Computed values

Compound, Space group, System, Method, Energy of hydrogen adsorption with the revised Perdew–Burke–Ernzerhof (RPBE) functional [eV]
SbTbZr, "I4/mmm, tetragonal", (001)-oriented surface, RPBE, -0.27